Calculated properties

Mo₅Sn in No. 65 by SOGGA -> energy of formation 0.11 eV per atom
TaTi₃Si₄C₈ in No. 160, at 8 GPa by AM05 -> density of states within about 0.4 eV of the Fermi level 0.175 states/eV per atom
Mo₂Co₃Al in No. 194 by EAM (force field) -> volume 13.9 Å³ per atom
Zr₂VAl₃ in No. 166, ferromagnetically ordered by r2SCAN -> density of states within about 0.4 eV of the Fermi level 0.737 states/eV per atom, spin polarisation near the Fermi level -1.56 %, largest spin moment on one atom 1.128 μB
BeZn₂Se₂Te in No. 156, (10-10) plane strained biaxially by +2.25%, remaining dimensions unchanged by PBEsol -> mean electron mass 0.11 electron masses
LiZn₂AlSe₄ in No. 82 by PBEsol -> hole mass (harmonic mean over directions) 0.415 m_e, shear modulus (Hill average) 22.90 GPa, Young's modulus (Hill average) 59.98 GPa, elastic constant C11 71.60 GPa, elastic constant C12 43.52 GPa
NiPt3Si8 in Pm-3m by HSE06 -> calculated band gap 0.00 eV
PtCo₃Al₄ in No. 229 by MACE-MPA-0 (machine-learned potential) -> bulk modulus 190 GPa
MgAl₂SnO₆ in No. 146 by r²SCANh -> calculated band gap 5.09 eV
strontium hafnium oxide in No. 63 by r2SCAN -> mean electron mass 0.55 electron masses
SrCd₂As₂ in No. 164, uniaxially strained by -0.8% along [0001] by LDA -> volume 24.1 Å³ per atom
Cd3MgS2Se2 in R-3m by PBEsol -> energy of formation -0.69 eV per atom